With PBEsol, we obtain for hexagonal YCu2Al3 (P6/mmm) (+3% shear strain between [0001] and [11-20]) a lowest zone-center optical phonon frequency (negative if imaginary) of 121.8 1/cm.